DFT results

Formula  Symmetry  Theory  Density of states within about 0.2 eV of the Fermi level [states/eV per atom]
AlGa$_{2}$PSb$_{2}$  I$\bar{4}$m2  HSE06 hybrid DFT  0.345